Relaxed structures from a DFT study of As on Al's site at the As core of the 90° Shockley partial in AlAs (F-43m)

They can include metastable forms and reference structures, such as a clean host or a free molecule. Learned potentials proposed many of the starting structures, and made any amorphous part.

The host alone in the dipole's cell (288 Al and 288 As atoms), relaxed in r2SCAN:
576
Lattice="19.6482 -19.728 0.0167 22.0094 19.728 -0.0284 0 0 16.0645" pbc="T T T"
Al 22.732 -16.024 0.011
As 15.68 -13.555 0.01
Al 18.008 -12.732 0.01
As 10.99 -10.262 0.023
As 17.979 -10.268 0.007
Al 20.303 -9.449 0.005
As 20.342 -6.986 0.006
As 27.229 -7.004 0.002
Al 22.661 -6.161 0.003
Al 29.538 -6.22 0.023
Al 8.612 -6.122 0.017
As 29.604 -3.751 0.019
As 36.276 -3.799 -0.007
As 8.518 -3.667 0.017
As 22.795 -3.696 0
Al 3.814 -2.862 0.009
Al 18.214 -2.868 0
As 18.586 -0.426 -0.006
Al 1.099 0.417 0.013
Al 7.93 0.402 0.038
As 35.473 2.833 0.009
As 21.2 2.876 -0.005
Al 23.527 3.716 -0.006
Al 37.799 3.711 -0.015
Al 16.689 3.755 -0.001
As 30.653 6.12 0.039
As 16.756 6.198 0.007
As 23.638 6.174 -0.001
Al 19.051 7.001 0.001
Al 25.966 6.991 0.005
Al 32.99 6.978 0.004
As 12.154 9.419 -0.01
As 19.068 9.453 0.007
As 26.001 9.455 0.001
Al 14.456 10.212 0.029
Al 21.367 10.283 -0.003
Al 28.328 10.283 0.012
As 21.323 12.743 -0.008
As 28.3 12.748 -0.005
Al 16.719 13.48 -0.002
Al 23.631 13.569 -0.011
As 23.511 16.028 -0.024
Al 18.882 16.828 -0.023
As 3.434 -0.416 0.071
Al 30.636 3.638 0.1
As 14.429 12.66 0.074
Al 31.92 -3.022 0.231
Al 13.979 0.614 0.25
As 32.476 -0.612 0.744
Al 11.653 0.604 1.359
As 34.777 -0.618 1.75
As 12.261 -3.574 1.858
As 28.853 -0.474 1.943
Al 24.376 0.429 1.935
As 10.97 2.93 1.92
As 16.975 -16.842 2.013
Al 19.291 -16.013 2.017
As 19.174 -13.556 2.015
As 26.065 -13.527 1.99
Al 14.48 -12.757 2.02
Al 21.486 -12.736 2.014
As 14.477 -10.276 2.014
As 21.452 -10.277 2.011
As 28.337 -10.28 1.997
Al 30.652 -9.529 2.01
Al 9.83 -9.395 2.035
Al 16.815 -9.445 2.017
Al 23.759 -9.45 2.011
As 30.642 -7.093 2.016
As 16.858 -6.976 2.021
As 23.79 -6.992 2.009
As 9.843 -6.903 2.023
Al 19.196 -6.159 2.015
Al 26.099 -6.187 2.007
Al 12.194 -6.057 1.953
As 5.03 -3.668 2.026
As 19.334 -3.696 2.019
As 26.198 -3.723 2.001
Al 35.149 -3.05 2.018
Al 21.673 -2.86 2.004
Al 28.503 -2.935 2.017
Al 14.705 -2.815 1.986
As 22.027 -0.409 1.987
Al 17.549 0.409 2.032
Al 39.318 0.433 1.969
As 4.225 2.87 1.998
As 17.771 2.869 2.007
As 24.698 2.879 1.992
Al 34.198 3.59 2.021
Al 20.072 3.705 2.008
Al 27.063 3.684 2.003
Al 6.49 3.753 1.962
Al 13.236 3.792 1.97
As 34.15 6.086 2.003
As 13.296 6.228 2.005
As 20.18 6.164 2.01
As 27.143 6.153 2.009
Al 8.714 7.007 1.957
Al 15.604 6.984 2.015
Al 22.488 7.001 2.009
As 15.612 9.429 2.032
As 22.523 9.463 2.007
As 29.516 9.452 2.021
Al 17.907 10.25 2.015
Al 24.839 10.292 2.008
As 17.867 12.705 2.016
As 24.81 12.756 2
Al 20.156 13.547 2.002
Al 27.132 13.596 2.004
As 20.036 16.006 1.987
Al 22.324 16.85 1.983
As 21.986 19.304 1.984
Al 32.933 -6.312 2.124
Al 7.357 -2.79 2.059
As 15.275 -0.421 2.063
Al 4.643 0.424 2.054
Al 29.488 6.967 2.05
As 7.022 -0.342 2.178
As 31.766 2.785 2.155
As 32.89 -3.874 2.266
Al 31.081 0.414 2.478
As 11.797 -0.388 3.676
Al 11.204 -2.759 3.928
As 38.113 -0.424 3.918
Al 27.705 0.417 3.898
Al 35.736 0.418 3.887
Al 9.866 3.781 3.949
As 20.441 -16.851 4.023
Al 22.744 -16.024 4.026
As 15.678 -13.564 4.022
As 22.629 -13.568 4.021
Al 18.006 -12.738 4.022
Al 24.929 -12.744 4.014
As 10.993 -10.272 4.035
As 17.981 -10.276 4.02
As 24.885 -10.292 4.016
Al 20.304 -9.455 4.019
Al 27.188 -9.498 4.008
Al 13.318 -9.397 4.014
As 27.185 -7.057 4.015
As 20.345 -6.994 4.017
As 13.339 -6.908 3.993
Al 29.5 -6.343 4.024
Al 22.66 -6.163 4.015
Al 15.7 -6.121 4.026
Al 8.685 -6.004 4.034
As 29.492 -3.922 4.009
As 36.282 -3.775 4.048
As 15.805 -3.654 4.036
As 22.789 -3.703 4.01
As 8.715 -3.488 4.038
Al 3.792 -2.872 4.024
Al 18.188 -2.851 4.023
Al 25.106 -2.879 4.005
As 3.441 -0.42 4.016
As 25.405 -0.422 3.976
Al 1.122 0.423 3.997
Al 14.094 0.391 4.038
Al 20.923 0.422 4.027
As 28.216 2.841 4.033
As 14.326 2.863 3.964
As 21.213 2.876 4.012
As 35.451 2.861 4.009
As 7.564 3.012 3.997
Al 16.624 3.685 4.006
Al 23.54 3.712 4.004
Al 37.795 3.703 3.986
As 16.723 6.145 4.02
As 9.857 6.227 3.959
As 23.651 6.176 4.011
Al 12.155 7.011 4.008
Al 19.025 6.971 4.016
Al 25.979 7.004 4.014
Al 32.992 6.966 4.019
As 12.149 9.449 4.017
As 19.054 9.428 4.019
As 26.024 9.476 4.012
Al 14.463 10.203 4.047
Al 21.355 10.269 4.015
Al 28.355 10.324 4.021
As 21.315 12.729 4.009
As 28.361 12.811 4.007
Al 16.72 13.495 4.033
Al 23.621 13.559 4.005
As 23.496 16.017 3.993
Al 18.879 16.85 3.985
As 18.583 -0.41 4.08
As 30.649 6.113 4.082
As 14.447 12.64 4.091
Al 30.623 3.631 4.15
Al 31.702 -3.047 4.269
Al 8.045 0.613 4.271
As 31.189 -0.626 4.803
Al 10.367 0.602 5.382
As 28.878 -0.62 5.78
As 34.805 -0.482 5.927
Al 39.299 0.422 5.936
As 10.98 2.935 5.936
As 16.956 -16.851 6.024
Al 19.279 -16.024 6.03
As 19.165 -13.565 6.032
As 26.062 -13.526 6.037
Al 14.514 -12.719 6.031
Al 21.48 -12.745 6.03
As 21.444 -10.285 6.029
As 28.338 -10.279 6.018
As 14.493 -10.249 6.019
Al 23.751 -9.46 6.022
Al 30.647 -9.508 6.044
Al 9.831 -9.398 6.042
Al 16.828 -9.437 6.027
As 16.87 -6.976 6.021
As 23.774 -7.005 6.025
As 9.842 -6.907 6.038
Al 19.205 -6.159 6.024
Al 26.084 -6.217 6.025
Al 12.191 -6.058 6.022
As 26.158 -3.763 6.022
As 5.007 -3.7 6.024
As 19.343 -3.702 6.02
As 12.251 -3.571 6.022
Al 28.467 -3.041 6.006
Al 21.68 -2.865 6.021
Al 35.124 -2.947 6.038
Al 7.322 -2.807 6.029
As 22.043 -0.417 6.027
Al 24.359 0.441 6.004
As 4.216 2.875 6.024
As 17.747 2.865 6.019
As 24.683 2.889 6.02
Al 13.268 3.723 5.981
Al 20.062 3.694 6.016
Al 27.034 3.708 6.019
Al 6.49 3.753 6.03
As 13.291 6.176 6.002
As 20.174 6.156 6.022
As 27.134 6.171 6.029
As 34.197 6.164 6.026
Al 8.716 7.002 5.979
Al 15.593 6.968 6.03
Al 22.485 6.99 6.018
As 22.519 9.452 6.021
As 29.512 9.467 6.036
Al 17.907 10.235 6.028
Al 24.836 10.279 6.02
As 17.876 12.686 6.028
As 24.8 12.74 6.012
Al 20.158 13.552 6.015
Al 27.121 13.574 6.01
As 20.036 16.016 5.997
Al 22.326 16.857 5.999
As 22.002 19.316 5.973
As 30.64 -7.068 6.053
Al 32.941 -6.304 6.111
Al 14.666 -2.793 6.062
As 6.748 -0.409 6.102
Al 4.475 0.413 6.062
Al 17.381 0.418 6.072
Al 34.275 3.701 6.052
Al 29.476 6.989 6.066
As 15.609 9.416 6.052
As 32.908 -3.862 6.197
As 14.996 -0.348 6.185
As 31.944 2.836 6.174
Al 32.594 0.456 6.489
As 10.221 -0.405 7.681
Al 10.838 -2.784 7.936
Al 27.944 0.422 7.915
Al 35.96 0.399 7.887
As 20.431 -16.854 8.04
Al 22.733 -16.024 8.044
As 15.68 -13.555 8.042
As 22.632 -13.562 8.039
Al 18.008 -12.732 8.042
Al 24.922 -12.702 8.031
As 17.979 -10.268 8.04
As 24.897 -10.252 8.032
Al 27.208 -9.46 8.025
Al 13.326 -9.424 8.032
Al 20.303 -9.449 8.038
As 13.369 -6.951 8.008
As 20.342 -6.986 8.038
As 27.229 -7.004 8.034
Al 22.661 -6.161 8.035
Al 8.612 -6.122 8.049
Al 15.72 -6.146 8.032
As 36.276 -3.799 8.025
As 8.518 -3.667 8.05
As 15.854 -3.69 8.027
As 22.795 -3.696 8.032
Al 3.814 -2.862 8.042
Al 18.214 -2.868 8.033
Al 25.117 -2.865 8.024
As 18.586 -0.426 8.026
As 25.563 -0.418 7.953
As 38.262 -0.434 7.974
Al 1.099 0.417 8.045
Al 20.903 0.424 8.014
As 35.473 2.833 8.042
As 7.628 2.878 8.011
As 21.2 2.876 8.027
As 28.246 2.862 8.005
As 14.406 3.013 8.015
Al 23.527 3.716 8.026
Al 37.799 3.711 8.018
Al 9.884 3.764 7.951
Al 16.689 3.755 8.031
As 9.854 6.208 7.982
As 16.756 6.198 8.039
As 23.638 6.174 8.032
Al 12.16 6.978 8.011
Al 19.051 7.001 8.033
Al 25.966 6.991 8.038
Al 32.99 6.978 8.037
As 12.154 9.419 8.022
As 19.068 9.453 8.039
As 26.001 9.455 8.033
Al 21.367 10.283 8.029
Al 28.328 10.283 8.045
As 21.323 12.743 8.025
As 28.3 12.748 8.027
Al 16.719 13.48 8.03
Al 23.631 13.569 8.021
As 23.511 16.028 8.008
Al 18.882 16.828 8.009
As 10.99 -10.262 8.055
Al 29.538 -6.22 8.055
As 29.604 -3.751 8.051
As 3.435 -0.416 8.103
Al 7.93 0.402 8.07
Al 30.636 3.638 8.132
As 30.653 6.12 8.071
Al 14.456 10.212 8.061
As 14.429 12.66 8.107
Al 31.92 -3.022 8.263
Al 13.979 0.614 8.282
As 32.476 -0.612 8.777
Al 11.653 0.604 9.392
As 34.777 -0.618 9.783
As 12.261 -3.574 9.89
As 16.975 -16.842 10.045
Al 19.291 -16.013 10.049
As 19.174 -13.556 10.048
As 26.065 -13.527 10.022
Al 21.486 -12.736 10.046
As 14.477 -10.276 10.046
As 21.452 -10.277 10.043
As 28.337 -10.28 10.029
Al 30.652 -9.529 10.042
Al 16.815 -9.446 10.049
Al 23.759 -9.45 10.043
As 30.642 -7.093 10.048
As 23.79 -6.992 10.041
Al 19.196 -6.159 10.047
Al 26.099 -6.187 10.039
Al 12.194 -6.057 9.985
As 26.198 -3.723 10.033
Al 21.673 -2.86 10.036
Al 28.503 -2.935 10.05
Al 14.705 -2.815 10.018
As 28.852 -0.474 9.975
As 22.027 -0.409 10.019
Al 24.376 0.429 9.967
Al 39.318 0.433 10.001
As 4.226 2.87 10.031
As 10.97 2.93 9.952
As 17.771 2.869 10.039
As 24.698 2.879 10.024
Al 20.072 3.705 10.041
Al 27.063 3.684 10.035
Al 6.49 3.753 9.995
Al 13.236 3.792 10.002
As 34.15 6.086 10.035
As 13.296 6.228 10.037
As 20.18 6.164 10.042
As 27.143 6.153 10.042
Al 8.714 7.007 9.989
Al 15.604 6.984 10.047
Al 22.488 7.001 10.041
As 22.523 9.463 10.04
Al 17.907 10.25 10.048
Al 24.839 10.292 10.04
As 17.867 12.705 10.049
As 24.81 12.756 10.033
Al 20.156 13.547 10.034
Al 27.132 13.596 10.037
As 20.036 16.006 10.019
Al 22.324 16.85 10.015
As 21.986 19.304 10.016
Al 14.48 -12.757 10.052
Al 9.83 -9.395 10.067
As 16.858 -6.976 10.053
As 9.843 -6.903 10.055
As 5.03 -3.668 10.058
As 19.334 -3.696 10.051
Al 35.149 -3.05 10.05
Al 7.357 -2.79 10.091
As 15.275 -0.421 10.095
Al 4.643 0.423 10.086
Al 17.549 0.408 10.065
Al 34.198 3.59 10.053
Al 29.488 6.967 10.083
As 15.612 9.429 10.065
As 29.516 9.452 10.054
Al 32.933 -6.312 10.156
As 7.022 -0.342 10.21
As 31.766 2.784 10.187
As 32.89 -3.874 10.299
Al 31.081 0.413 10.511
As 11.797 -0.388 11.708
Al 27.705 0.417 11.931
Al 35.736 0.418 11.919
Al 24.929 -12.744 12.047
As 24.885 -10.292 12.048
Al 27.188 -9.498 12.041
Al 13.318 -9.397 12.047
As 27.185 -7.057 12.047
As 20.345 -6.994 12.05
As 13.339 -6.908 12.026
Al 22.66 -6.163 12.047
As 29.492 -3.922 12.041
As 22.789 -3.703 12.043
Al 25.106 -2.879 12.038
Al 11.204 -2.759 11.96
As 3.441 -0.42 12.048
As 25.405 -0.422 12.009
As 38.113 -0.424 11.95
Al 1.122 0.423 12.03
As 14.326 2.863 11.996
As 21.213 2.876 12.044
As 35.451 2.861 12.041
As 7.564 3.012 12.029
Al 16.624 3.685 12.039
Al 23.54 3.712 12.036
Al 37.795 3.703 12.019
Al 9.866 3.781 11.981
As 9.857 6.227 11.992
As 23.651 6.176 12.043
Al 12.155 7.011 12.04
Al 19.025 6.971 12.048
Al 25.98 7.004 12.046
As 12.149 9.449 12.05
As 26.024 9.476 12.045
Al 21.355 10.268 12.047
As 21.315 12.729 12.042
As 28.361 12.811 12.04
Al 23.621 13.559 12.038
As 23.496 16.017 12.025
Al 18.879 16.85 12.017
As 20.441 -16.851 12.055
Al 22.744 -16.024 12.059
As 15.678 -13.564 12.055
As 22.629 -13.568 12.053
Al 18.006 -12.738 12.054
As 10.993 -10.272 12.067
As 17.981 -10.276 12.052
Al 20.304 -9.455 12.051
Al 29.5 -6.343 12.056
Al 15.7 -6.121 12.059
Al 8.685 -6.004 12.067
As 36.282 -3.775 12.081
As 15.805 -3.654 12.068
As 8.715 -3.489 12.071
Al 3.793 -2.872 12.056
Al 18.188 -2.851 12.055
As 18.583 -0.41 12.112
Al 14.094 0.391 12.07
Al 20.923 0.422 12.059
As 28.216 2.841 12.065
As 16.723 6.145 12.053
As 30.649 6.113 12.114
Al 32.992 6.966 12.051
As 19.054 9.428 12.051
Al 14.463 10.203 12.08
Al 28.355 10.324 12.053
As 14.447 12.64 12.123
Al 16.72 13.495 12.065
Al 30.623 3.631 12.183
Al 31.702 -3.047 12.302
Al 8.046 0.613 12.303
As 31.189 -0.626 12.835
Al 10.367 0.601 13.414
As 28.878 -0.62 13.812
Al 28.467 -3.041 14.038
As 34.805 -0.482 13.959
Al 24.359 0.441 14.036
Al 39.299 0.422 13.968
As 10.98 2.935 13.968
Al 13.268 3.723 14.013
Al 20.062 3.694 14.048
As 13.291 6.176 14.034
Al 8.716 7.002 14.012
As 24.8 12.74 14.044
Al 20.158 13.552 14.047
Al 27.121 13.574 14.042
As 20.036 16.016 14.029
Al 22.326 16.857 14.031
As 22.002 19.316 14.005
As 16.956 -16.851 14.057
Al 19.279 -16.024 14.062
As 19.165 -13.565 14.064
As 26.062 -13.526 14.069
Al 14.514 -12.719 14.063
Al 21.48 -12.745 14.063
As 21.444 -10.285 14.061
As 28.338 -10.279 14.05
As 14.493 -10.249 14.051
Al 23.751 -9.46 14.054
Al 30.647 -9.508 14.076
Al 9.831 -9.398 14.074
Al 16.828 -9.437 14.059
As 30.64 -7.068 14.085
As 16.87 -6.976 14.053
As 23.775 -7.005 14.057
As 9.842 -6.907 14.071
Al 32.941 -6.304 14.143
Al 19.205 -6.159 14.057
Al 26.084 -6.217 14.057
Al 12.191 -6.058 14.054
As 26.158 -3.763 14.055
As 5.007 -3.7 14.056
As 19.343 -3.702 14.052
As 12.251 -3.571 14.055
Al 21.68 -2.865 14.053
Al 35.124 -2.947 14.07
Al 7.322 -2.807 14.062
Al 14.666 -2.793 14.095
As 6.748 -0.409 14.135
As 22.043 -0.417 14.059
Al 4.475 0.414 14.095
Al 17.381 0.418 14.105
As 4.216 2.875 14.057
As 17.747 2.865 14.052
As 24.683 2.889 14.052
Al 27.034 3.708 14.051
Al 34.275 3.7 14.084
Al 6.49 3.753 14.062
As 20.174 6.156 14.055
As 27.134 6.171 14.061
As 34.197 6.164 14.058
Al 15.593 6.968 14.062
Al 22.485 6.99 14.051
Al 29.476 6.989 14.098
As 15.609 9.416 14.085
As 22.519 9.452 14.053
As 29.512 9.467 14.068
Al 17.907 10.235 14.06
Al 24.836 10.279 14.052
As 17.876 12.686 14.061
As 32.908 -3.862 14.23
As 14.996 -0.348 14.218
As 31.944 2.836 14.206
Al 32.594 0.456 14.522
As 10.222 -0.405 15.713
Al 27.944 0.422 15.948
Al 35.961 0.399 15.919
As 13.369 -6.951 16.041
Al 10.838 -2.784 15.968
As 25.563 -0.417 15.986
As 38.262 -0.434 16.007
Al 20.903 0.424 16.046
As 7.628 2.877 16.043
As 28.246 2.862 16.037
As 14.406 3.013 16.048
Al 9.884 3.764 15.983
As 9.854 6.208 16.015
Al 12.16 6.978 16.043
As 20.431 -16.854 16.073
As 22.632 -13.562 16.071
Al 24.922 -12.702 16.063
As 24.897 -10.252 16.064
Al 27.208 -9.46 16.058
Al 13.326 -9.424 16.064
Al 15.72 -6.146 16.064
As 15.854 -3.69 16.06
Al 25.117 -2.865 16.056
